When Ba₄Ti₂O₇(O₂) (space group P4/mmm) is calculated with r²SCAN+U+rVV10, the average volume per atom is 15.0 Å3/atom.
When Sr3Cd2As2Se2 (space group R-3m) is calculated with r²SCAN+rVV10, the density is 5.31 g/cm3, the signed distance to the hull of all other phases (positive above) is 2 meV per atom and the cohesive energy Ec is 3.72 eV atom⁻¹.
We ran PBEsol on the (001) surface plane of Ra₄Nb₆O₁₃ (space group I4/mmm) and found that its E_vac − EF is 1.89 eV.
When 3R-CuRhO₂ is calculated with r²SCAN+U, the theoretical Eg (direct) is 1.45 eV.
We ran HSE06 on ScIn₃O₆ (space group Ia3̄) and found that its theoretical Eg (direct) is 3.60 eV.
When Cu₄Al₅Si₄O₁₈ (space group Pm) is calculated with r²SCAN+U+rVV10 (remark: the magnetic order is undecided), the highest magnetic moment on any atom is 0.69 Bohr magnetons, the magnetisation μ0M is 0.04 T and the energy advantage of parallel spin alignment over the best alternative arrangement is 0.0 meV per magnetic atom.
We ran r²SCAN+rVV10 on Ag₂S₃ (space group C2/c) and found that its bulk modulus B is 54 GPa.
When the (111) surface plane of BaLaMgSbO₆ (space group Pc) is calculated with r2SCAN (remark: may be polar), the surface energy γ is 1.54 J m⁻².
When Hᵢ in Ni₃Rh (space group Pm3̄m) is calculated with r2SCAN, the H binding energy (one added atom) is -0.12 eV, the ΔV on adding one H atom is 2.5 Å^3, the net cell magnetic moment change ΔM for one added H atom is -0.14 Bohr magnetons and the loss of net moment upon insertion of a single hydrogen atom is 0.14 Bohr magnetons.
We ran r2SCAN on Ag₇Ga₈MoTe₄S₁₂ (space group P1) and found that its density is 5.08 g/cm3, its signed distance to the hull of all other phases (positive above) is 130 meV per atom and its cohesive energy Ec is 3.37 eV atom⁻¹.
We ran PBEsol on TlTaO₃ (space group Pm3̄m) and found that its Wulff-averaged surface energy is 0.53 J m⁻², its fraction of the Wulff shape covered by the predominant {hkl} family is 100 %, its equilibrium morphology flatness is 1, its elongation of the equilibrium crystal habit is 1, its Wulff crystal sphericity is 0.95 and its energy of formation of a 5 nm nanocrystal is -2.167 eV atom⁻¹.
When Ca₂Y₂Se₅ (space group P3̄m1) is calculated with DD-r²SCANH with spin-orbit coupling, the theoretical Eg is 3.01 eV.
When the (0001) surface of MoGaAl (space group P3212) is calculated with RPBE, the RPBE adsorption energy of H is -0.23 eV.
We ran r2SCAN on Co₄Sc₃Cr₂V₃O₁₆ (space group P2₁) and found that its average volume per atom is 10.9 Å3/atom.
When TlSc5O8 (space group C2/m) is calculated with r2SCAN, the magnetic moment is 0.00 μB/atom.
When ordered Ge₀.₂₅Si₀.₇₅ (space group R3̄m) is calculated with HSE06, the magnetic moment is 0.00 μB/atom.